Calculated properties

* Ti2HfIr2CoAl2 (P-4m2): DFT-PBEsol density 10.96 g/cm³, mean distance to the nearest neighbour 2.633 Å, lattice constant a 4.067 Å, lattice constant c 7.068 Å, mean distance from the Hf site to its 8 nearest neighbours 2.823 Å
* In2 Lu1 Mg1 Pd4 (No. 166): DFT (r2SCAN) volume 17.6 Å³/atom